DFT results

GGA-PBEsol gives a neutral iron vacancy in rhombohedral SbFeO₃ (space group R3c, No. 161) (simulation box of 30 atoms) (remark: doubtful) a computed largest eigenvalue gap in the neighborhood of the Fermi level of 0.216 eV and a computed HOMO-LUMO energy gap ΔE_HL of 0.216 eV.
r²SCAN gives a neutral oxygen interstitial in tetragonal TaW₃Si₈ (space group P4/mmm, No. 123) (24-atom cell, chemical potentials of the pure elements) a defect formation energy of 0.79 eV.
GGA-PBE gives a neutral tantalum antisite on the ruthenium site in tetragonal TiTaRu₂ (space group P4/mmm, No. 123) (32-atom cell, chemical potentials of the pure elements) a defect formation energy of 0.34 eV.
MACE-MPA-0 (machine-learned potential) predicts that cubic silver phosphate has a ΔH_f of -1.21 eV per atom. In the lab, it shows a formation enthalpy of -1005 kJ/mol (298 K).